{"formula": "ZnTe", "sg": "#216", "case": "chlorine on the tellurium sublattice at the Zn-core 30° Shockley partial dislocation, Burgers vector 1/6⟨112⟩, line along ⟨110⟩, glide plane (111), core structure: glide set, unreconstructed, one defect per 17.3 Å of line", "xc": "r2SCAN", "remark": "not checked against measurements", "Fermi level above the bulk VBM at which the defect in the bulk changes between charge states +1 and -1 [eV]": 1.44}
{"formula": "GaP", "sg": "#216", "case": "Si_P substitutional defect in the P core of a 60° full dislocation, Burgers vector 1/2⟨110⟩, line along ⟨110⟩, glide plane (111), core structure: glide set, with a 5/7 ring and a single period, one defect per 15.4 Å of line", "xc": "HSE06 on r²SCAN geometries", "remark": "not checked against measurements; includes the potential of a charged line, which depends on the cell", "core-site defect level (+1/-1) above bulk Ev [eV]": 1.48}
{"formula": "GaAs", "sg": "#216", "case": "carbon on the arsenic sublattice at the As core of a vacancy-type Frank partial, Burgers vector 1/3⟨111⟩, line along ⟨110⟩, fault plane (111), lowest core structure found, one defect per 16.0 Å of line", "xc": "r2SCAN", "remark": "not checked against measurements; includes the potential of a charged line, which depends on the cell", "core-site defect level (+1/-1) above bulk Ev [eV]": 0.36}
{"formula": "ZnS", "sg": "#216", "case": "Cu substituting for Zn at the Zn core of a 30° Shockley partial, Burgers vector 1/6⟨112⟩, line along ⟨110⟩, glide plane (111), core structure: glide set, unreconstructed, one defect per 15.2 Å of line", "xc": "r2SCAN", "remark": "not checked against measurements", "Fermi level above the bulk VBM at which the defect in the bulk changes between charge states 0 and -1 [eV]": 0.71}
{"formula": "Si", "sg": "#227", "case": "Mn_Si at the 90° Shockley partial, Burgers vector 1/6⟨112⟩, line along ⟨110⟩, glide plane (111), core structure: glide set, with the single-period reconstruction, one defect per 15.4 Å of line", "xc": "r2SCAN", "remark": "not checked against measurements", "core-site defect level (0/-1) above bulk Ev [eV]": 0.48, "Fermi level above the bulk VBM at which the defect in the bulk changes between charge states +1 and 0 [eV]": 0.17, "Fermi level above the bulk VBM at which the defect in the bulk changes between charge states 0 and -1 [eV]": 0.51}
{"formula": "AlN", "sg": "#186", "case": "P_N at a c-type screw threading dislocation, Burgers vector [0001], line along [0001], lowest core structure found, one defect per 10.0 Å of line", "xc": "r2SCAN", "remark": "not checked against measurements", "core-site defect level (+2/0) above bulk Ev [eV]": 2.00, "Fermi level above the bulk VBM at which the defect in the bulk changes between charge states +1 and 0 [eV]": 0.46}
{"formula": "GaN", "sg": "P63mc", "case": "interstitial Ni at the perfect basal screw dislocation, Burgers vector 1/3⟨11-20⟩, line along ⟨11-20⟩, core structure: shuffle set, in the middle of a six-membered ring, one defect per 12.7 Å of line", "xc": "r2SCAN", "remark": "not checked against measurements", "core-site defect level (+2/+1) above bulk Ev [eV]": 0.50, "core-site defect level (+1/0) above bulk Ev [eV]": 1.32, "Fermi level above the bulk VBM at which the defect in the bulk changes between charge states +2 and +1 [eV]": 0.74, "Fermi level above the bulk VBM at which the defect in the bulk changes between charge states +1 and 0 [eV]": 1.49}